DFT results

Crystal & Space group & Case & Method & Longest distance from O to its first shell of neighbours [Å] & Strain normal to the (001) plane [%] \\
\hline
ordered Sn$_{0.25}$Ge$_{0.75}$O$_2$ & #12 & -1% (001) biaxial strain & DFT (PBE) & 2.082 & 1.158 \\